First-principles data

| compound | space group | method | bulk modulus [GPa] |
|---|---|---|---|
| Ba6ZrSe5S3 | Fmm2 | PBEsol | 40 |
| Li<sub>6</sub>TePo<sub>2</sub> | Immm, No. 71 | optB88-vdW | 25 |
| AgCu2GaS4 | I-42m | PET-OMat-S (machine-learned potential) | 72 |
| Zn<sub>2</sub>LuSrSi<sub>2</sub> | P-3m1, No. 164 | MACE-MPA-0 (machine-learned potential) | 65 |
| Sc<sub>2</sub>TeSe | P-6m2, No. 187 | LDA | 86 |
| GaHf<sub>2</sub>C | P6<sub>3</sub>/mmc, No. 194 | PET-OMAD-S (machine-learned potential) | 132 |
| Pb<sub>2</sub>SnSiO<sub>8</sub> | Cmmm, No. 65 | PET-OMAD-S (machine-learned potential) | 171 |
| ZnHgCdSe<sub>3</sub> | Imm2, No. 44 | PET-OMAD-S (machine-learned potential) | 54 |
| CdZn4S4Te | R3m | PET-MAD-S 1.6+D3(BJ) (machine-learned potential) | 66 |
| V<sub>2</sub>SrBa<sub>2</sub>O<sub>8</sub> | R-3m, No. 166 | PET-MAD-S 1.6 (machine-learned potential) | 79 |
| IrZn<sub>2</sub>Ti | P4/mmm, No. 123 | PBEsol | 173 |
| AuSbO<sub>4</sub> | I-4, No. 82 | PET-MAD-S 1.6 (machine-learned potential) | 45 |
| Mg<sub>3</sub>N<sub>2</sub> | P6<sub>3</sub>/mmc, No. 194 | PET-OMAD-S (machine-learned potential) | 112 |
| ThSe2Cl2 | C2/m | MACE-MPA-0+D3(BJ) (machine-learned potential) | 23 |
| ScCsS<sub>2</sub> | R-3m, No. 166 | PET-MAD-S 1.6 (machine-learned potential) | 50 |
| AgSn2Sb | R-3m | PET-OMat-S (machine-learned potential) | 44 |
| CoRuZrP<sub>2</sub> | I-4m2, No. 119 | PET-OMat-S (machine-learned potential) | 194 |
| Zr<sub>2</sub>TaCN<sub>2</sub> | I4mm, No. 107 | PET-OMAD-S (machine-learned potential) | 255 |
| Ga<sub>5</sub>RhSc | P4/mmm, No. 123 | PBEsol | 104 |
| Sn<sub>2</sub>Mg<sub>2</sub>Se<sub>3</sub>Te | Cm, No. 8 | PET-OMAD-S (machine-learned potential) | 50 |
| PtTi<sub>4</sub> | R-3m, No. 166 | PBEsol | 151 |
| Na2MnSnI6 | R3 | PET-OMat-S (machine-learned potential) | 18 |
| LiBSiS<sub>4</sub> | I-4, No. 82 | PBEsol | 48 |
| Nb3WCN2 | Imm2 | PBEsol | 316 |
| Sn<sub>2</sub>Au<sub>2</sub>Ba | P2<sub>1</sub>/m, No. 11 | PBEsol | 70 |
| SnZn<sub>2</sub>GeN<sub>4</sub> | I-4, No. 82 | HSE06 | 168 |
| Cu<sub>2</sub>TaAg | P-6m2, No. 187 | PET-OMAD-S (machine-learned potential) | 142 |
| SrBa<sub>5</sub>S<sub>2</sub>Se<sub>4</sub> | C2/m, No. 12 | PBEsol | 43 |
| SnNiCuSc | F-43m, No. 216 | PET-OMat-S (machine-learned potential) | 115 |
| ZrCu<sub>4</sub>Te<sub>4</sub> | I-42m, No. 121 | PBEsol | 62 |
| Zn<sub>2</sub>Co<sub>3</sub>Hf | P4/mmm, No. 123 | PBEsol | 180 |
| Al<sub>2</sub>YSc<sub>3</sub>N<sub>6</sub> | P-3m1, No. 164 | r2SCAN | 216 |